## •Si≡C3 center with S added close to the SiO₂/4H-SiC{0001} interface, in the 4H-SiC, 0.8 Å away from interface 1 with SiO₂, Si face (0001)
r²SCAN results
remark: one site in one model; shallow levels aren't counted; a lower structure may be missing; the passivant also bonds to other atoms; its rebonding leaves an atom further out short of a bond; its depth differs with its charge
stable charge state in the p-type limit (EF at the top of the 4H-SiC valence band): 1 e
equilibrium charge state at EF = EC in 4H-SiC: -1 e